DFT results

| compound | space group | system | method | remark | ΔH_f (E_F = E_VBM + E_g/2) [eV] |
|---|---|---|---|---|---|
| RuSi4P4 | P1 | Si vacancy, site 1a at 0.84 0.97 0.69, in the growth that favours it most | r2SCAN with HSE06 band edges | further charges may be stable | 3.10 |
| Cd4TeSe3 | #160 | Te monovacancy, in the growth environment that most promotes this defect | r2SCAN+rVV10 with HSE06 band edges | further charges may be stable | 0.74 |
| Sc2S3 | #70 | S monovacancy, Wyckoff position 16e (0.37, 0.12, 0.12), at the chemical potential limit most favorable to the defect | r2SCAN with HSE06 band edges | further charges may be stable | 0.72 |
| Sb2TeSe2 | #160 | antisite Se on the Sb sublattice, 3a site at x = 0, y = 0, z = 0, growth conditions giving the lowest defect formation energy | r2SCAN+rVV10 with HSE06 band edges | - | 1.09 |
| Sc3Ga5O12 | Ia-3d | Zr on Sc's site, in the growth that favours it most | r2SCAN with HSE06 band edges | further charges may be stable | -0.63 |
| Mg2HgZnS4 | #121 | Sm-for-Hg substitution, in the growth environment that most promotes this defect | r2SCAN with HSE06 band edges | - | 1.03 |
| Mg2HgS3 | Fdd2 | N on S's site, site 16b at 0 0.25 0.37, in the growth that favours it most | r2SCAN with HSE06 band edges | further charges may be stable | 3.63 |
| Cu2MgSiTe4 | I-42m | P on Si's site, in the growth that favours it most | r2SCAN+rVV10 with HSE06 band edges | - | 1.83 |
| Sr3Ga4O9 | #2 | F-for-O substitution, 2i site at (0.29, 0.24, 0.2), under the growth conditions most favorable for the defect | r2SCAN with HSE06 band edges | - | -0.10 |
| BaAl2(P2O7)2 | #2 | interstitial H atom, in the growth environment that most promotes this defect | r2SCAN with HSE06 band edges | - | 1.72 |
| trigonal LiNbO3 | - | interstitial H atom, in the growth environment that most promotes this defect | r2SCAN with HSE06 band edges | - | -0.10 |
| sulvanite-type Cu3TaS4 | - | W-for-Ta substitution, in the growth environment that most promotes this defect | r2SCAN with HSE06 band edges | - | 0.59 |
| CdZn2Te3 | #9 | native Te interstitial, in the growth environment that most promotes this defect | r2SCAN+rVV10 with HSE06 band edges | - | 2.43 |
| LaCO | #12 | Cl-for-O substitution, in the growth environment that most promotes this defect | r2SCAN with HSE06 band edges | - | 0.76 |
| CaZrSi2O7 | #5 | P-for-Si substitution, in the growth environment that most promotes this defect | r2SCAN with HSE06 band edges | - | -0.05 |
| Hg2P2Se6 | C2/c | interstitial H, in the growth that favours it most | r2SCAN+rVV10 with HSE06 band edges | - | 1.16 |
| stannite Ag2CdSnS4 | - | F-for-S substitution, in the growth environment that most promotes this defect | r2SCAN+rVV10 with HSE06 band edges | - | 1.01 |
| ScPSe3S | #2 | native Sc interstitial, in the growth environment that most promotes this defect | r2SCAN+rVV10 with HSE06 band edges | - | 2.80 |
| Ca(SCN)2 | #15 | La-for-Ca substitution, equilibrated with the crystal's decomposition phases | r2SCAN with HSE06 band edges | further charges may be stable | 1.05 |
| Cu4CdZnSn2S8 | #111 | Al-for-Sn substitution, Wyckoff position 1c at (0, 0, 0.5), growth conditions giving the defect its lowest formation energy | r2SCAN with HSE06 band edges | - | 0.39 |
| MgHgSe2 | P3m1 | N on Se's site, site 1b at 1/3 2/3 0.11, in the growth that favours it most | r2SCAN+rVV10 with HSE06 band edges | - | 3.25 |
| K2NiF4-type Ca2GeO4 | - | native Ge interstitial, in the growth environment that most promotes this defect | r2SCAN with HSE06 band edges | - | 5.04 |
| cinnabar (HgS) | - | native S interstitial, in the growth environment that most promotes this defect | r2SCAN+rVV10 with HSE06 band edges | further charges may be stable | 1.38 |
| Rb3Tl2I5 | #12 | native Tl interstitial, in the growth environment that most promotes this defect | r2SCAN+rVV10 with HSE06 band edges | - | 0.98 |